crystal & symmetry & system & functional & remark & result \\
\hline
MgGeN₂ (magnesium germanium nitride) & #160 & biaxial ε∥ = +1.5%, (0001) plane & MACE-MPA-0 (machine-learned potential) & - & volume 13 Å³/atom \\
ordered Sc₀.₇₅Al₀.₂₅N & #215 & ε = +1.5% along [110], all other strain components zero & DFT (PBEsol) & without LO-TO splitting & highest zone-center phonon frequency 617 cm-1 \\
Ba2 O6 Sn1 Zr1 & #123 & biaxial ε∥ = -1.5%, (100) plane & PET-OMAD-S (machine-learned potential) & - & volume 14 Å³/atom \\
Mg1 Sn3 & #65 & - & PBE+D3(BJ) & doubtful: the k-mesh, or the interpolation on it, may be too coarse & density of states within about 0.2 eV of the Fermi level 0.505 states/eV per atom; mean Fermi velocity 9.004 10⁵ m/s \\
Hf1 N3 Nb1 Ti1 & #44 & - & PET-MAD-S 1.6 (machine-learned potential) & - & formation energy -1.7 eV/atom \\
Al2 N4 Sc1 Y1 & #25 & biaxial ε∥ = -1.5%, (100) plane & DFT (PBE) & - & mean electron effective mass 0.36 m_e \\
Hg5S2Se2Te & I-4m2 & Imm2 order with 57% unlike pairs & PET-OMat-S (machine-learned potential) & - & energy relative to the Imm2 order with 29% unlike pairs -0.284 meV/atom \\
TaTe₄ (tantalum tetratelluride) & #124 & - & DFT (PBE) & - & elastic constant C44 12.05 GPa \\